DFT results

Na2RaFeV2O8 (C2/m) by r2SCAN+U => Curie Weiss temperature 4.3 K
La5Mg4Cu4 (I4/m) by r2SCAN => elastic constant (C16) 0.7 GPa